stack of α-In2Se3-type In2S3 (fourfold side down), α-In2Se3-type In2S3 (fourfold side up) and α-In2Se3-type In2S3 (fourfold side down) (bottom to top) in AbBcA BcAaB AbBcA stacking, site order: bottom to top, uppercase = anion
functional: rev-vdW-DF2
remark: not checked against measurements
lattice constant (fixed at the lone layer's): 3.891 Å
interlayer binding energy (per interface): 16.25 meV/Å²
electrostatic potential step (vacuum above minus below): -1437.3 mV
out-of-plane 2D polarization (positive upward): -12.726 pC/m

an isolated pair of neutral K and Te atoms, lowest electronic state found, head-on collision, by centre-of-mass energy
functional: scalar-relativistic LDA
remark: not checked against measurements
distance of closest approach (at 1 eV): 2.111 Å
distance of closest approach (at 3 eV): 1.983 Å
distance of closest approach (at 10 eV): 1.737 Å
distance of closest approach (at 30 eV): 1.454 Å
distance of closest approach (at 100 eV): 1.145 Å
distance of closest approach (at 300 eV): 0.856 Å

H-covered Ru(0001) (θ = 1 ML, fcc sites), N atom (in C10H31N5Ta, which has no bond to the surface; bonded to H, 2 C and Ta) of reacted Ta(NMe2)5 (turned into C10H31N5Ta (with H from the slab, with no bond to the surface)), surface coverage 0.99 nm⁻²
functional: RPBE ΔSCF on r2SCAN+rVV10 geometries
remark: its lab check passed, but had no case like this; other products may be lower; the hole is probably overscreened in this small cell; a charge-transfer final state, so the main line may lie higher
core-level N 1s binding energy (from the Fermi level, calibrated to one measured line): 400.78 eV

cubic W (Pm$\bar{3}$n), O hopping between interstitial positions
functional: RPBE + harmonic transition-state theory on rescaled r2SCAN geometries and vibrations
remark: the same calculation in r2SCAN missed its lab check on diffusivities
log10 of the diffusivity in m²/s (100 °C): -21.2
log10 of the diffusivity in m²/s (400 °C): -14.6
log10 of the diffusivity in m²/s (800 °C): -11.5
activation energy of diffusion (Arrhenius slope at 400 °C): 1.10 eV
log10 of the diffusion prefactor D0 in m²/s (400 °C): -6.4

sapphire (Al$_{2}$O$_{3}$), P$_\text{O}$ defect, defect charge +5, off-center P resembling an interstitial next to a vacancy, scattering by free carriers excluded, mean over crystal directions
functional: PBEsol (partly with r2SCAN force constants) + T-matrix and Boltzmann transport
remark: the same calculation in r2SCAN missed its lab check on dopants that give free carriers; the defect's scattering is probably a little low
lattice thermal conductivity at 300 K (1e17 defects/cm³): 36.4 W/(m K)
lattice thermal conductivity at 300 K (1e18 defects/cm³): 36.1 W/(m K)
lattice thermal conductivity at 300 K (1e19 defects/cm³): 33.5 W/(m K)
lattice thermal conductivity at 300 K (1e20 defects/cm³): 22.0 W/(m K)
lattice thermal conductivity at 300 K (1e21 defects/cm³): 9.74 W/(m K)

otherwise clean GaN(11-20), reaction H2O(g) + H* → OH* + H2(g) (exchange with a surface group; the molecule's H atom bonds to the surface group's H atom, and the rest of the molecule stays on the surface) at a surface Ga atom, simulation cell of area 1.14 nm²
functional: transition-state theory on r2SCAN+rVV10
remark: not checked against measurements; the barrier may be largely the molecule's release from another site
log10 of the rate of crossing the barrier in s⁻¹ (from the gas at 1 Torr, per free site, 700 °C): 1.9
log10 of the rate of crossing the barrier in s⁻¹ (from the gas at 1 Torr, per free site, 900 °C): 2.0
log10 of the rate of crossing the barrier in s⁻¹ (from the gas at 1 Torr, per free site, 1100 °C): 2.1
log10 of the rate constant of crossing the barrier in s⁻¹ (from the adsorbed state, 700 °C): 4.3
log10 of the rate constant of crossing the barrier in s⁻¹ (from the adsorbed state, 900 °C): 5.9
log10 of the rate constant of crossing the barrier in s⁻¹ (from the adsorbed state, 1100 °C): 7.0

β-Si$_{3}$N$_{4}$, Zr$_\text{Si}$ defect, charge -1, spin 1/2, about Cs symmetry, nucleus: Si with 4 N at 1.72 to 1.76 Å, 3.58 Å from the atom with the most spin, mean of 2 alike
functional: HSE06
remark: the isotropic part lacks core polarization
principal ²⁹Si hyperfine value (smallest in size): -4.15 MHz
principal ²⁹Si hyperfine value (middle in size): -4.64 MHz
principal ²⁹Si hyperfine value (largest in size): -5.80 MHz

surface reaction SiCl$_{2}$F* → SiCl$_{2}$* + F* on the Ni-terminated δ-Ni$_{2}$Si(100) surface (axes b < a < c)
functional: rev-vdW-DF2
remark: this method missed its lab check
activation barrier from the adsorbed reactant: 1.10 eV